First-principles data

1. Co₂Pt₂Cu₃ [R3m, No. 160]: PBEsol density of states within about 0.4 eV of the Fermi level 0.871 states/eV per atom, spin polarisation near the Fermi level -56.91 %, largest spin moment on one atom 1.755 μB
2. ordered SrMg₀.₈Zn₀.₂ [P4/mmm, No. 123]: PBEsol density of states within about 0.4 eV of the Fermi level 0.846 states/eV per atom
3. (001) NiAu₂Sn₄ surface [C2/m, No. 12], 17.3 Å film: r²SCAN+rVV10 density of states within about 0.2 eV of the Fermi level 0.397 states/eV per atom
4. LaPd4ZnAl2 [R-3m], In substituting for Zn, 1 in 4: PBEsol density of states within about 0.4 eV of the Fermi level 0.472 states/eV per atom